Formula	Symmetry	System	Method	Remark	Result
F-terminated amorphous HfO2 (6.7 F nm⁻²)	-	intact adsorbed trisilylamine, coverage = 0.84/nm2	r²SCAN on r²SCAN+rVV10 geometries	one small patch, and a learned potential made the glass; the surface is metastable, as it has a lower form	shift of the vacuum level by the adsorbate (relative to the adsorbate-free surface) -0.58 eV
amorphous Si3N4 with 4.3 NH2 and 4.3 NH per nm²	-	etch step (*N)Si(OH)3 + H2O(g) → *NH + Si(OH)4(g) (H2O breaking the last Si-N back bond, with a neighbouring group of the surface as the proton's relay; once the site has reacted with 2 H2O), at the Si that starts bonded to O at 1.62, O at 1.64, O at 1.64 and N at 1.75 Å, whose 1.75 Å bond breaks, 1.16 nm² cell	r²SCAN+rVV10	not checked against measurements; its edge-sharing tetrahedra may be unusually reactive; one patch of a glass that a learned potential made; one site of one small amorphous model; the surface is metastable, as it has a lower form	reaction energy (from the separated reactants to the separated products) 0.04 eV; reaction energy (from the separated reactants to the adsorbed products, before desorption) -0.93 eV; desorption energy of the gaseous product 0.98 eV
Cl-covered Ge(110)	-	neutral Te atom on Ge's site, 1.36 nm² cell	r²SCAN+rVV10	this method missed its lab check; includes the strain of a crowded layer	segregation energy from the sixth atomic layer to the top atomic layer (negative if favourable) -1.78 eV; segregation energy from the sixth atomic layer to the third atomic layer (negative if favourable) -0.57 eV; segregation energy from the sixth atomic layer to the fourth atomic layer (negative if favourable) -0.17 eV; segregation energy from the sixth atomic layer to the top atomic layer, with that site's Cl gone to the gas as ½ Cl2 (negative if favourable) -0.51 eV
amorphous In2O3	-	O atom (neighbours In at 2.10 Å (which has 6 O), In at 2.24 Å (6 O), In at 2.31 Å (6 O), In at 2.31 Å (6 O)), defect-free, quenched sample 5, 1 eV broadening, energy scale calibrated to ZnO's measured peak	r²SCAN with a full core hole	not checked against measurements; a learned potential made the glass	peak cross-section of the O K-edge absorption (1st of 2 peaks) 1.15 Mb; peak cross-section of the O K-edge absorption (2nd of 2 peaks) 0.74 Mb
SiHCl3* dissociation into SiCl3* and H* on Si-terminated NbSi2(10-12) with 5.2 preadsorbed I atoms per nm²	-	simulation cell of 1.53 nm² in the surface plane	rev-vdW-DF2	-	Si-H distance in the transition state (breaking bond) 1.64 Å; magnitude of the transition state's imaginary frequency (rigid slab) 173 cm-1; net Bader charge on the adsorbate in the transition state -0.36 e; zero-point correction to the forward barrier -0.10 eV
cyclo[CH2CH2CHCHCH]* dissociation to CpH* and H* over Al/Ru-terminated RuAl(110)	-	-	harmonic transition-state theory on r²SCAN+rVV10//rev-vdW-DF2	the same calculation in rev-vdW-DF2 missed its lab check on barriers; the slab's lower magnetic state isn't used	log10 of the forward rate constant in s⁻¹ (200 °C) 12.6; log10 of the forward rate constant in s⁻¹ (300 °C) 12.7; log10 of the forward rate constant in s⁻¹ (400 °C) 12.7; log10 of the backward rate constant in s⁻¹ (300 °C, per site at unit coverages) 7.3
amorphous La2O3 with one added Ni atom	-	defect charge +2, E_F at mid-gap, mean over cells (lowest-energy site in each)	r²SCAN	not checked against measurements; a learned potential made the glass; the glass settled further in some cells	solution energy (against bulk Ni) 0.68 eV; solution energy (against a free Ni atom) -3.92 eV
polar orthorhombic (Pca21) HfO2 with Ba on 6.25% of the cation sites and Nb on 12.5% of the cation sites	-	stress-free, one quasi-random Hf26Nb4Ba2O64 cell, single domain, axis 1 the long one and 3 along the polarization as counted from fluorite	r²SCAN+rVV10	not checked against measurements	elastic constant C11 330 GPa; elastic constant C22 351 GPa; elastic constant C33 345 GPa; elastic constant C23 121 GPa; elastic constant C13 99 GPa; elastic constant C12 128 GPa
a Si vacancy near the interface of HfO2/SiO2 on Si(110)	-	6.5 Å into the Si from interface 4, the lower (110) face of Si against SiO2, at a site bonded to 4 Si	HSE	one site in one model	net spin moment (charge state 0) 0.00 μB; shortest distance across the vacancy, Si-Si (charge state 0) 2.82 Å
(0001)-oriented wurtzite-phase ZnO, surface-hydroxylated to 5.6 bridging OH groups/nm²	-	Zr atom (in C9H17N2Zr; bonded to 2 N and 5 C, and to 2 O of the surface) of the adsorbed product of the step O-H* + ZrCp(NMe2)3 → O-Zr(C5H5)(NMe2)2* + HNMe2, coverage = 0.92/nm2	r²SCAN ΔSCF on r²SCAN+rVV10 geometries	its lab check passed, but had no case like this; the slab has an unscreened polarization field; the slab's own field lowers the top's lines by roughly 0.2 eV against the substrate's; its calibration, in a metal, may not carry over; the product may have lower forms; less sure for a transition metal in a compound	core-level Zr 3d5/2 binding energy (from the vacuum level of the adsorbate-free surface, calibrated to one measured line) 183.86 eV
TaCp2 adsorbed on N-terminated ε-TaN(10-11)	-	-	rev-vdW-DF2	this method missed its lab check	formation energy (against Ta(s), CH4(g) and H2(g)) 7.73 eV
amorphous HfO2 on amorphous InGaZn4O7	-	O atom (bonded to 1 Si at 1.70 Å, 1 Ga at 1.99 Å and 1 In at 2.14 Å; bonded to the added Si; 3.3 Å into the amorphous InGaZn4O7 from the interface) at Si on Zn's site with added H (charge +3; 3.7 Å into the amorphous InGaZn4O7 from the interface) in a stack	HSE06 ΔSCF	atoms' shifts narrowly missed their lab check; one small model of the interface; includes a wider rearrangement of the stack	core-level O 1s binding-energy shift (relative to the mean line inside the amorphous InGaZn4O7 without the defect) 2.17 eV
the reaction N2H4* → 2 NH2* on Rh(211) precovered with 1.7 hfac per nm²	-	1.78 nm² cell, hfac: hexafluoroacetylacetonate	harmonic transition-state theory on RPBE//rev-vdW-DF2	the layer has a lower arrangement that the search missed; the search may have missed a lower arrangement of the layer	log10 of the backward rate constant in s⁻¹ (300 °C, per site at unit coverages) -7.8
reaction AlH3(N(CH3)3)* → AlH2(N(CH3)3)* + H* on Al/Cu-terminated θ-CuAl2(101)	-	-	rev-vdW-DF2	the path may not begin at the reactant's pose; it probably has a faster way to split	Al-H distance in the transition state (breaking bond) 2.06 Å; magnitude of the transition state's imaginary frequency (rigid slab) 295 cm-1; net Bader charge on the adsorbate in the transition state -0.47 e; zero-point correction to the forward barrier -0.06 eV
clean Nb(110)	-	ordered monolayer of the carboxylic acid C13H26O2 (R-COOH → RCOO* + ½ H2, R = dodecyl)	rev-vdW-DF2	not checked against measurements; a small difference, which magnifies errors; at one density or more, a carboxylate has bent over, and binds through its carbon too	reaction energy per added molecule (on going from 3.72 to 4.34 per nm², negative if favourable) -3.3 eV; reaction energy per added molecule (on going from 4.34 to 5.21 per nm², negative if favourable) -2.8 eV
clean Ge(001)-(2×1) apart from the reaction site	-	reaction I* + H* → HI(g) (recombinative desorption) at neighbouring atoms of two dimers in one row (Ge-I and Ge-H), 2.56 nm² slab cell	RPBE//r²SCAN+rVV10	not checked against measurements	reaction energy (to the separated products) 1.35 eV
cyclo-CH(SiCl2)CHCHCHCH adsorption structure on Ti5Si3(0001) with Si/Ti surface termination	-	-	rev-vdW-DF2	the program warned about an electronic state; some starts fell apart, so it may be short-lived	shortest bond from adsorbate Cl to surface Ti 2.39 Å; shortest bond from adsorbate Si to surface Ti 2.42 Å; shortest bond from adsorbate Si to surface Si 2.72 Å; shortest bond from adsorbate C to surface Si 2.15 Å; shortest bond from adsorbate C to surface Ti 2.31 Å; longest Cl-Si bond length within the adsorbate 2.56 Å
isolated neutral Ru–Pb diatomic system	-	head-on approach along the lowest potential curve found, at the stated c.m. energy	scalar-relativistic CCSD(T)	not checked against measurements	distance of closest approach (at 1000 eV) 0.751 Å; distance of closest approach (at 3000 eV) 0.551 Å
clean Co(0001)	-	N atom (in C6H18N3Ti; bonded to 2 C and Ti; one of 2 alike) of the adsorbed product of the step Ti(NMe2)4 → Ti(NMe2)3* + NMe2*, coverage = 1.19/nm2	PBEsol ΔSCF on r²SCAN+rVV10 geometries	not checked against measurements; the product may have lower forms; the hole is probably overscreened in this small cell	core-level N 1s binding-energy shift (relative to N bonded to 2 C and Ti in gaseous Ti(NMe2)4, after adding the adsorbate-free surface's work function) 0.11 eV
Si(100)(2×1) with H–Si–Si–H dimers after replacement of H by I to a coverage of 0.8 × 10¹⁴ atoms/cm²	-	recoil ejection of I from the surface, primary knock-on atom I in the topmost position, 1 I–Si bond to the slab, directed along the normal toward vacuum, 1.18 nm² cell, 0 K	r²SCAN molecular dynamics	not checked against measurements	outward kinetic energy left to the I once it has escaped (estimated after a recoil of 4.331 eV) 0.21 eV; outward kinetic energy left to the I once it has escaped (estimated after a recoil of 4.602 eV) 0.53 eV
ScAl	Pm-3m	Cr migration by the vacancy mechanism, on Al's site, paired with a vacancy of Al	PBEsol on r²SCAN geometries	the same calculation in r2SCAN missed its lab check; the whole cell distorts, so it may depend on the cell's size; an upper bound	activation energy of diffusion at a fixed vacancy concentration 2.74 eV
gallium nitride	-	Mg_Ga-V_N pair, total spin moment of 1 μB in the +1 charge state and 0 μB in the 0 charge state	DD-r²SCAN	one charge is never the lowest (negative U); from an extrapolated curve; such barriers missed their lab check, and real ones can be far lower	classical capture barrier from the configuration-coordinate curves (hole capture at charge 0) 0.01 eV
a free-standing (001) film of 6 cation layers cut from antipolar orthorhombic (Pbca) ZrO2	-	indexed on a 10.1 × 5.3 × 5.1 Å cell, bare, doped with 2 Y for Zr and 1 O vacancy per 53 Å² cell, dopants in the outermost cation layer	r²SCAN on r²SCAN+rVV10 geometries	not checked against measurements; includes a lasting rearrangement of the host	solution energy (taking up bixbyite Y2O3 and giving off monoclinic ZrO2) -0.237 eV per Y; change on doping in the vacuum-level step (face near the dopants minus far face) -0.03 eV
cubic Sc2O3	Ia-3	Ag migration by the interstitial mechanism, path: the lowest for long-range travel, charge +1	HSE	a rival form or path lies close; not checked against measurements	lowest principal value of the saddle's elastic dipole less the ground state's orientation average (positive if it expands the crystal) -1.6 eV; middle principal value of the saddle's elastic dipole less the ground state's orientation average (positive if it expands the crystal) 5.7 eV; highest principal value of the saddle's elastic dipole less the ground state's orientation average (positive if it expands the crystal) 8.9 eV